First-principles data

crystal & symmetry & system & functional & remark & result \\
\hline
gaseous Nb(NMe2)3 & - & name: tris(dimethylamido)niobium & B2GP-PLYP-D3(BJ)//ωB97X-D3(BJ) & - & electronic energy of the singlet relative to the triplet 0.10 eV \\
gaseous Fe(acac)2⁺ & - & sextet, cation of: bis(acetylacetonato)iron & PBE0-D3(BJ)//ωB97X-D3(BJ) & - & electronic energy of the quartet relative to the sextet 0.31 eV \\
Ga2O3 & C2/m & beta gallium oxide type, a longest, b shortest, beta = 104 deg, shear loading on (100) parallel to [001], all other strains free to relax & RPBE & not checked against measurements; the crystal gives way abruptly & engineering shear strain at the peak stress 18.8 % \\
InGaZnO4 (amorphous) & - & Ga atom (neighbours O at 1.81, 1.81 and 1.86 Å; nearest metal Ga at 3.16 Å; 1.88 Å from the defect) with the most spin in its sphere at an O vacancy (charge +1; the missing O was bonded to 2 In and 1 Ga; nearest metals In at 1.7 Å, Ga at 1.9 Å, In at 2.3 Å, Ga at 3.7 Å and Ga at 3.7 Å) & r2SCAN & not checked against measurements; a learned potential made the glass; this method's Ga and In couplings were 30 to 70% too small in two measured radicals; the isotropic part lacks core polarization; this form is never the stable one in HSE06 & isotropic ⁶⁹Ga hyperfine coupling 825 MHz; principal ⁶⁹Ga hyperfine value (smallest in size) 777 MHz; principal ⁶⁹Ga hyperfine value (middle in size) 778 MHz; principal ⁶⁹Ga hyperfine value (largest in size) 919 MHz \\
CrB-type ScSi & Cmcm & - & r2SCAN & not checked against measurements & share of the projected density of states at the Fermi level (Sc s orbitals) 2 %; share of the projected density of states at the Fermi level (Sc p orbitals) 3 %; share of the projected density of states at the Fermi level (Sc d orbitals) 76 %; share of the projected density of states at the Fermi level (Si s orbitals) 1 %; share of the projected density of states at the Fermi level (Si p orbitals) 15 %; share of the projected density of states at the Fermi level (Si d orbitals) 2 % \\
4H-SiC & - & Al(Si) defect, 4H, hex. Si site, net charge -1, 1E+20 defects/cc, 300 K, relaxation-time approx., excl. free-carrier scattering & r2SCAN + T-matrix and Boltzmann transport & this method missed its lab check on dopants that give free carriers; the defect's scattering is probably a little low & phonon frequency (below which 50% of the heat is carried) 4.5 THz; phonon mean free path (below which 50% of the heat is carried) 930 nm \\
gaseous Nb(OH) & - & name: hydroxoniobium & ωB97M-V//ωB97X-D3(BJ) & - & Nb 5s share of the extra electron's orbital in the relaxed anion 88 %; share of the extra electron's orbital in the relaxed anion that lies outside the free atoms' occupied shells 8 %; root-mean-square radius of the extra electron's orbital in the relaxed anion 2.8 Å \\
reaction MoH2(EtCp)2(g) + 2 (CH3)3CNH2(g) → Mo(s) + 2 CH3CN(g) + 9 C2H4(g) & - & - & RPBE//rev-vdW-DF2 & this method missed its lab check, putting depositions too far uphill & electronic reaction energy 6.02 eV; reaction free energy with each gas at 1 bar (200 °C) -1.15 eV; reaction free energy with each gas at 1 bar (300 °C) -2.50 eV; reaction free energy with each gas at 1 bar (400 °C) -3.83 eV \\
clean ruthenium (0001) surface & - & reaction C5H7O2* + NH3 → Hacac + NH2* at a full inhibitor layer of acetylacetone (enol) (bound by Hacac → C5H7O2* + ½ H2; 2.5 per nm²), 1.57 nm² periodic slab, gas held at 10 Pa & transition-state theory on rev-vdW-DF2//r2SCAN+rVV10 & r2SCAN+rVV10 missed its lab check on layers' densities and losses & Arrhenius activation energy of desorption of the gaseous product (250 °C) 0.79 eV; log10 of the rate constant of desorption of the gaseous product in s⁻¹ (250 °C) 12.3 \\
surface decomposition of C2H5* to C2H4* + H* on the Al termination of θ-CuAl2(001) & - & - & harmonic transition-state theory on optB88-vdW//rev-vdW-DF2 & the same calculation in rev-vdW-DF2 missed its lab check on barriers & log10 of the forward rate constant in s⁻¹ (200 °C) 0.6; log10 of the forward rate constant in s⁻¹ (300 °C) 2.8; log10 of the forward rate constant in s⁻¹ (400 °C) 4.3; log10 of the backward rate constant in s⁻¹ (300 °C, per site at unit coverages) 4.0 \\
N-doped amorphous Ga-Zn-O (one N_O, Ga:Zn = 1:5) & - & O site with Ga–O = 1.82 Å and Zn–O = 1.96, 2.02, 2.38 Å before defect formation, EF = E_CBM, chemical potentials from ½N2 and ½O2 & r2SCAN & a learned potential made the glass; not checked against measurements, and a related check on crystals missed; one site in one model & formation energy (charge +1) 5.51 eV; formation energy (charge -1) 3.67 eV \\
In-Zn-O in the amorphous phase (In:Zn at. ratio 1:3) & - & Zn atom (bonded to 4 O; 2.62 Å from the defect) at interstitial H (charge -1; as H on metal; nearest metals In at 2.0 Å, In at 2.1 Å, Zn at 2.4 Å, Zn at 2.6 Å and Zn at 2.7 Å) & r2SCAN & not checked against measurements; a learned potential made the glass; usually not the lowest form at this charge; without the cell's charged background, about 0.2 eV higher per unit of positive charge; with the core hole its sign may differ & initial-state Zn 1s binding-energy shift (relative to its element's mean in the defect-free film) 0.01 eV; initial-state Zn 1s binding-energy shift (relative to the same atom without the defect) -0.08 eV \\
Ta-doped SnO2 (P42/mnm, 3.12% of Sn sites substituted, 8.6×10²⁰ cm⁻³) & - & regularly spaced neutral dopants, constrained to the pristine r2SCAN cell, no SO coupling & r2SCAN & the same calculation in HSE06 missed its lab check & rise of the absorption edge (undoped host with as many electrons in rigid bands) 1.279 eV; optical effective mass (undoped host with as many electrons in rigid bands) 0.377 m_e; unscreened plasma energy (undoped host with as many electrons in rigid bands) 1.78 eV \\
monoclinic HfO2 & P2_1/c & S(O)-H(i), charge +3, at a 3-fold site of O, C1 symmetry, local vibrational mode: the 2nd highest of 2, a bend or wag of H across its bond to O & r2SCAN & - & isotope shift of the harmonic wavenumber (¹⁸O in place of ¹⁶O at an O 0.98 Å from the defect's H) -2.9 cm-1 \\
one chlorine atom introduced into the amorphous WSi2 structure & - & in one cell, at the most stable site, with nearby atoms W 2.36, W 2.40, Si 2.82 Å away & r2SCAN & a most stable site has a host atom moved to another place, and a lower one may have been missed; a learned potential made the glass & Bader charge of Cl -0.66 e; rough partial volume of Cl 16.6 Å³; largest displacement of a host atom (one of Si) 2.31 Å \\
carbon-doped oxide (SiCOH) with one CH3 for every three Si (amorphous Si30C10O55H30 model) & - & one HF molecule, at the limiting aperture of a single model cell, centered 1.83 Å from the closest atom of the undeformed glass, with a nearest contact of 2.10 Å from diffusant F to network H & r2SCAN on r2SCAN+rVV10 geometries & not checked against measurements; the glass is a bond-switching model; the gas only turns or shifts at the saddle; a lower path may be missing & barrier to permeation (highest point of the easiest path through the glass, relative to the free gas) 0.01 eV; barrier to diffusion (highest point of the easiest path through the glass, relative to the lowest site) 0.41 eV \\